When the (111) surface of NiAg3 (space group Pm-3m) (6.9 Å film) is calculated with PBEsol (remark: doubtful), the average DOS within approximately ±0.2 eV of the Fermi level is 0.479 states/eV per atom.

We ran PBEsol on the (100) surface of PdNiSi2 (space group Pmn21) (6.8 Å film) and found that its average DOS within approximately ±0.2 eV of the Fermi level is 0.424 states/eV per atom.

We ran LDA on 1T-chromium ditelluride (space group P-3m1, trigonal) and found that its average DOS within approximately ±0.2 eV of the Fermi level is 0.545 states/eV per atom, its average electron speed at the Fermi level is 4.745 10⁵ m/s, its spin polarisation in the vicinity of the Fermi level is 55.78 % and its maximum spin magnetic moment on a single atom is 2.530 Bohr magnetons.

When the (10-10) surface of AlCu (space group R-3m) (5.6 Å film) is calculated with PBEsol, the average DOS within approximately ±0.2 eV of the Fermi level is 0.341 states/eV per atom.

When a (010) slab of titanium monosilicide (space group Cmmm, orthorhombic) (film thickness 6.3 Å) is calculated with PBE, the average DOS within approximately ±0.2 eV of the Fermi level is 0.756 states/eV per atom.

We ran r²SCAN on a (11-20) slab of dibarium nitride (space group R-3m, rhombohedral) (film thickness 5.9 Å) and found that its average DOS within approximately ±0.2 eV of the Fermi level is 0.527 states/eV per atom.

We ran WC on the (001) surface of Ag (space group Fm-3m) (6.1 Å film) and found that its average DOS within approximately ±0.2 eV of the Fermi level is 0.341 states/eV per atom.

When NiCoAl (space group F-43m) is calculated with PBE, the average DOS within approximately ±0.2 eV of the Fermi level is 1.564 states/eV per atom, the average electron speed at the Fermi level is 1.669 10⁵ m/s, the spin polarisation in the vicinity of the Fermi level is -65.87 % and the maximum spin magnetic moment on a single atom is 0.736 Bohr magnetons.

We ran PBE on a (100) slab of ordered TaAs0.5P0.5 (space group Imm2, orthorhombic) (film thickness 6.7 Å) and found that its average DOS within approximately ±0.2 eV of the Fermi level is 0.457 states/eV per atom.

When PdSi2Ti (space group P21/m, monoclinic) is calculated with LDA, the average DOS within approximately ±0.2 eV of the Fermi level is 0.348 states/eV per atom.

We ran PBEsol on a (0001)-oriented slab of lanthanum (thickness: approx. 9 Å) (remark: doubtful: the average over energy may be far from the value at the Fermi level itself, and can even change the other way) and found that its average DOS within approximately ±0.2 eV of the Fermi level is 2.470 states/eV per atom.

When a (001) slab of hafnium digermanide (space group Cmcm, orthorhombic) (film thickness 7.4 Å) is calculated with r²SCAN, the average DOS within approximately ±0.2 eV of the Fermi level is 0.324 states/eV per atom.